DFT results

Within HSE06, CdAlSbSe (R3m) is found to have a volume of 29 Å³/atom.
Hf3Zr3CoAl2 (P-62m) was studied in GGA-PBEsol, where its density of states within about 0.4 eV of the Fermi level equals 0.970 states/eV per atom.
A (100)-oriented surface of LaIrRhAs2 (P4/nmm) (film thickness 6.5 Å) was studied in r2SCAN+D3(BJ)-ATM+SOC (remark: doubtful: it includes the strain energy of another functional's geometry), where its surface energy equals 1.3 J/m2.
Within r2SCAN+D3(BJ), a (100)-oriented surface of Pd3Au8 (C2/m) (film thickness 8.6 Å) is found to have a work function of 5.2 eV.
Ba3BiO (R-3m) was studied in MACE-MPA-0 (machine-learned potential), where its volume equals 35 Å³/atom.
Within HISS+SOC, a (010)-oriented surface of BaAuSbSe3 (P2_1/m) (film thickness 4.1 Å) is found to have a calculated band gap of 1.1 eV.
RbAlPH (P6_3mc) was studied in r²SCAN, where its calculated smallest direct gap equals 2.930 eV.
A (101)-oriented surface of Pt4AgCu5 (P4/mmm) (film thickness 10.8 Å) was studied in HISS, where its work function equals 4.9 eV.
Within PET-OMAD-S (machine-learned potential), Cs2SnBr2Cl2I2 (Fmmm) is found to have a formation energy of -1.3 eV/atom.
Within GGA-PBEsol, a (100)-oriented surface of LaFe2AlO6 (Imm2) (film thickness 8.4 Å) is found to have a density of states within about 0.2 eV of the Fermi level of 0.498 states/eV per atom, a spin polarisation near the Fermi level of -69.89 % and a largest spin moment on one atom of 3.458 μB.
A Pd substitutional on Ag in La2AgCu3 (Fmmm) (1 in every 6 substituted) was studied in GGA-PBEsol, where its substitution energy equals -1.0 eV.
A P substitutional on Se (site 2 of 2) in Y4InSe3 (I4/mmm) (1 in every 15 substituted) was studied in r²SCAN, where its density of states within about 0.4 eV of the Fermi level equals 0.281 states/eV per atom.